First-principles data

YPb [Pm-3m] by DFT-PBE → net magnetic moment 0.00 μB per atom
Ni8VS8 [Fm-3m] by DFT-r2SCAN → net magnetic moment 0.01 μB per atom
alpha-silver gallate by r²SCAN+rVV10 → shear modulus 47 GPa, Young's modulus 130 GPa
La3V2N6 [I4/mmm] by DFT-r2SCAN → shear modulus 87.6 GPa, Young's modulus 223 GPa
Mg3Fe9Cr4O24 [P1] by DFT-r2SCAN → density 4.56 g/cm³, energy above competing phases 80 meV/atom, cohesive energy 5.21 eV/atom
HgVO3 [P-1] by r²SCAN+rVV10 → density 7.26 g/cm³, energy above competing phases 43 meV/atom, cohesive energy 4.71 eV/atom
Ni2ZrGa [R-3m] by DFT-r2SCAN → net magnetic moment 0.00 μB per atom
TlInP2Se6 [P-1] by DFT-HSE06 → theoretical least direct gap 2.35 eV
TlPt2S3 [P-3m1] by DFT-HSE06 → theoretical least direct gap 1.59 eV
Cs3AuSe2 [R-3c], spin-paired calculation by DFT-PBE → density 4.53 g/cm³, cohesive energy 2.74 eV/atom
FeMoCl4 [I4/m] by r²SCAN+U+rVV10 → volume 25.5 Å³ per atom
orthorhombic lanthanum indium oxide [Pnma] by DFT-HSE06 → net magnetic moment 0.00 μB per atom
W3Re3Si2N6 [P3m1] by DFT-r2SCAN → volume 11.3 Å³ per atom
LaReOs3As12 [R-3] by DFT-r2SCAN → volume 18.8 Å³ per atom
Ba3Sr2Fe3O12 [P1] by r²SCAN+U → formation energy -2.26 eV per atom
KCuH2 [Immm] by DFT-r2SCAN → volume 15.7 Å³ per atom
Rb4Cu4Br7Cl4 [P4/mmm] by r²SCAN+rVV10 → formation energy -1.21 eV per atom
CrGe3O8 [Cmmm] by DFT-r2SCAN → largest atomic moment 1.70 μB, magnetisation 0.00 T, lead of parallel spins over the best other order -7 meV per magnetic atom
ThCoCu4 [Cmmm] by DFT-r2SCAN → largest atomic moment 1.51 μB, magnetisation 0.00 T, size of the spin polarisation at Fermi level 0.0 %, lead of parallel spins over the best other order -48 meV per magnetic atom
metatelluric acid [P21/c] by r²SCAN+rVV10 → shear modulus 59 GPa, Young's modulus 138 GPa
NaPdF4 [P21/c] by DFT-PBE → density 3.95 g/cm³, energy above competing phases 2 meV/atom, cohesive energy 3.40 eV/atom, states at Fermi level 0.23 per eV per atom
MgCoRuSn [F-43m] by DFT-r2SCAN → density 8.37 g/cm³, cohesive energy 4.07 eV/atom, states at Fermi level 0.288 per eV per atom
CsCr2F6 [Fd-3m] by DFT-PBE → volume 16.6 Å³ per atom
Li2CrV3O8 [C2/m] by r²SCAN+U → theoretical band gap once filled with Mg 1.01 eV